Simulation summary

| formula | space group | system | theory | remark | highest zone-center phonon frequency [cm-1] |
|---|---|---|---|---|---|
| GaN₃Y₂ | I4/mmm | - | PET-OMat-S (machine-learned potential) | without LO-TO splitting | 694 |
| Te₂V | - | free-standing 2D crystal, on the lattice of MoTe2 | DFT-PBEsol | without LO-TO splitting | 305 |